First-principles data

| Crystal | Space group | Method | Result |
|---|---|---|---|
| Ra2MgMoO6 | Fm-3m, cubic | DFT-r2SCAN | Ra-site Vzz 0.00 ×10²¹ V/m²; Mg-site Vzz 0.00 ×10²¹ V/m²; Mo-site Vzz 0.00 ×10²¹ V/m²; O-site Vzz 2.04 ×10²¹ V/m²; ηQ(O) 0.00; abs(CQ) for O 1.26 MHz |
| AgMg4(AsO4)3 | I-42d | DFT-r2SCAN | Ag-site Vzz 2.61 ×10²¹ V/m²; ηQ(Ag) 0.00 |
| molybdenyl nitrate (MoO2(NO3)2) | P2_1/c, monoclinic | r2SCAN+rVV10 | Mo-site Vzz 16.7 ×10²¹ V/m²; ηQ(Mo) 0.61; abs(CQ) for Mo 8.86 MHz; highest Mo NQR frequency 2.50 MHz |
| YMnF5 | C2/c, monoclinic | r2SCAN+U | Y-site Vzz -7.74 ×10²¹ V/m²; ηQ(Y) 0.38; Mn-site Vzz 5.93 ×10²¹ V/m²; ηQ(Mn) 0.32; abs(CQ) for Mn 47.3 MHz; highest Mn NQR frequency 13.9 MHz |
| KTlGeTe3 | P-1, triclinic | r2SCAN+rVV10 | Ge-site Vzz 5.25 ×10²¹ V/m²; ηQ(Ge) 0.74; abs(CQ) for Ge 24.9 MHz; highest Ge NQR frequency 3.96 MHz |
| ordered Zr0.25Ti0.75Zn | P4/mmm, tetragonal | DFT-r2SCAN | Zr-site Vzz -2.37 ×10²¹ V/m²; ηQ(Zr) 0.00; abs(CQ) for Zr 10.1 MHz; highest Zr NQR frequency 3.03 MHz; Zn-site Vzz 0.37 ×10²¹ V/m²; ηQ(Zn) 0.29 |
| NaPbAcCl6 | P42nm | r2SCAN+rVV10 | Na-site Vzz 0.147 ×10²¹ V/m²; ηQ(Na) 0.98; abs(CQ) for Na 0.371 MHz; highest Na NQR frequency 0.213 MHz; Pb-site Vzz 5.70 ×10²¹ V/m²; ηQ(Pb) 0.51 |
| NiRh2Sn6 | P21/c | DFT-r2SCAN | Ni-site Vzz 1.68 ×10²¹ V/m²; ηQ(Ni) 0.51; abs(CQ) for Ni 6.59 MHz; highest Ni NQR frequency 3.44 MHz; Rh-site Vzz -3.18 ×10²¹ V/m²; ηQ(Rh) 0.87 |
| Sc2CoNiGa4 | Amm2, orthorhombic | DFT-r2SCAN | Co-site Vzz 2.50 ×10²¹ V/m²; ηQ(Co) 0.41; abs(CQ) for Co 25.4 MHz; highest Co NQR frequency 5.35 MHz; Ni-site Vzz 2.39 ×10²¹ V/m²; ηQ(Ni) 0.43 |
| PtGeSe | Pca21 | DFT-r2SCAN | Ge-site Vzz 13.2 ×10²¹ V/m²; ηQ(Ge) 0.05; abs(CQ) for Ge 62.8 MHz; highest Ge NQR frequency 10.5 MHz; Se-site Vzz 0.71 ×10²¹ V/m²; ηQ(Se) 0.71 |
| Y2Zn2In3 | Cmcm, orthorhombic | DFT-r2SCAN | Zn-site Vzz -2.70 ×10²¹ V/m²; ηQ(Zn) 0.50; abs(CQ) for Zn 7.97 MHz; highest Zn NQR frequency 2.29 MHz |
| Y2Mn4Co3C3 | C2/c, monoclinic | DFT-r2SCAN | Y-site Vzz 5.62 ×10²¹ V/m²; ηQ(Y) 0.51 |
| AlCrSbO6 | P4_2nm, tetragonal | r2SCAN+U | Al-site Vzz 0.63 ×10²¹ V/m²; ηQ(Al) 0.42; abs(CQ) for Al 2.22 MHz; highest Al NQR frequency 0.644 MHz; Cr-site Vzz -9.89 ×10²¹ V/m²; ηQ(Cr) 0.29 |
| Y2Ga7 | P-3m1, trigonal | DFT-r2SCAN | Y-site Vzz 0.51 ×10²¹ V/m²; ηQ(Y) 0.00 |
| DyPdPb | P-62m, hexagonal | DFT-r2SCAN | Pb-site Vzz -20.6 ×10²¹ V/m²; ηQ(Pb) 0.25 |
| Sr2Pt3GaSi4 | P-4m2, tetragonal | DFT-r2SCAN | Sr-site Vzz 2.77 ×10²¹ V/m²; ηQ(Sr) 0.80; abs(CQ) for Sr 20.4 MHz; highest Sr NQR frequency 3.22 MHz; Ga-site Vzz -6.72 ×10²¹ V/m²; ηQ(Ga) 0.00 |
| V6CoIr | Pm-3, cubic | DFT-r2SCAN | V-site Vzz 2.27 ×10²¹ V/m²; ηQ(V) 0.93; abs(CQ) for V 2.86 MHz; highest V NQR frequency 0.555 MHz; Co-site Vzz -0.09 ×10²¹ V/m²; ηQ(Co) 0.80 |
| SnVSbO6 | P-31c | r2SCAN+U | Sb-site Vzz 3.32 ×10²¹ V/m²; ηQ(Sb) 0.01; abs(CQ) for Sb 43.6 MHz; highest Sb NQR frequency 13.1 MHz; O-site Vzz -10.0 ×10²¹ V/m²; ηQ(O) 0.91 |
| LaMn4S8 | R-3m | DFT-r2SCAN | La-site Vzz -17.4 ×10²¹ V/m²; ηQ(La) 0.00; abs(CQ) for La 86.5 MHz; highest La NQR frequency 18.5 MHz |
| Ca2IrPtN | P4/mmm, tetragonal | DFT-r2SCAN | Ca-site Vzz -2.54 ×10²¹ V/m²; ηQ(Ca) 0.59; abs(CQ) for Ca 2.50 MHz; highest Ca NQR frequency 0.517 MHz; N-site Vzz -4.29 ×10²¹ V/m²; ηQ(N) 0.00 |
| strontium titanate (SrTiO3) | P4mm, tetragonal | DFT-r2SCAN | Sr-site Vzz -0.006 ×10²¹ V/m²; ηQ(Sr) 0.00; abs(CQ) for Sr 0.046 MHz; highest Sr NQR frequency 0.008 MHz; Ti-site Vzz 0.28 ×10²¹ V/m²; ηQ(Ti) 0.00 |
| LaPd4Ga2 | P4_2/mnm, tetragonal | DFT-r2SCAN | La-site Vzz 2.27 ×10²¹ V/m²; ηQ(La) 0.62; abs(CQ) for La 11.3 MHz; highest La NQR frequency 2.32 MHz; Pd-site Vzz -4.32 ×10²¹ V/m²; ηQ(Pd) 0.23 |
| YPdPtZn | R3m | DFT-r2SCAN | Y-site Vzz -6.25 ×10²¹ V/m²; ηQ(Y) 0.00; Pd-site Vzz 7.58 ×10²¹ V/m²; ηQ(Pd) 0.00; abs(CQ) for Pd 121 MHz; highest Pd NQR frequency 36.3 MHz |
| LaPdAgSn2 | I-4m2 | DFT-r2SCAN | La-site Vzz 1.46 ×10²¹ V/m²; ηQ(La) 0.00; abs(CQ) for La 7.27 MHz; highest La NQR frequency 1.56 MHz; Pd-site Vzz -0.84 ×10²¹ V/m²; ηQ(Pd) 0.00 |
| CoUSe3 | Pnma, orthorhombic | DFT-r2SCAN | Co-site Vzz -2.59 ×10²¹ V/m²; ηQ(Co) 0.52; abs(CQ) for Co 26.3 MHz; highest Co NQR frequency 5.48 MHz |
| MgTa6C3S6 | C2/m | DFT-r2SCAN | Mg-site Vzz -0.52 ×10²¹ V/m²; ηQ(Mg) 0.05; abs(CQ) for Mg 2.48 MHz; highest Mg NQR frequency 0.745 MHz |
| Sc2Ni2Si3 | Cmcm, orthorhombic | DFT-r2SCAN | Ni-site Vzz -2.44 ×10²¹ V/m²; ηQ(Ni) 0.72; abs(CQ) for Ni 9.55 MHz; highest Ni NQR frequency 5.17 MHz |
| Li6V2OF11 | P1, triclinic | r2SCAN+U | O-site Vzz -1.08 ×10²¹ V/m²; ηQ(O) 0.98; abs(CQ) for O 0.669 MHz; highest O NQR frequency 0.178 MHz |
| YZr4S8 | R-3m, rhombohedral | DFT-r2SCAN | Y-site Vzz -0.88 ×10²¹ V/m²; ηQ(Y) 0.00 |
| Ba2RhAg | P21/m | DFT-r2SCAN | Rh-site Vzz 5.31 ×10²¹ V/m²; ηQ(Rh) 0.26; Ag-site Vzz 10.1 ×10²¹ V/m²; ηQ(Ag) 0.70 |
| BiAuO3 | Pbcm, orthorhombic | DFT-r2SCAN | Bi-site Vzz -8.99 ×10²¹ V/m²; ηQ(Bi) 0.63; abs(CQ) for Bi 91.7 MHz; highest Bi NQR frequency 14.8 MHz |
| bismuth tellurochloride (BiTeCl) | P6_3mc, hexagonal | r2SCAN+rVV10 | Bi-site Vzz -0.36 ×10²¹ V/m²; ηQ(Bi) 0.00; abs(CQ) for Bi 3.67 MHz; highest Bi NQR frequency 0.611 MHz; Te-site Vzz -6.22 ×10²¹ V/m²; ηQ(Te) 0.00 |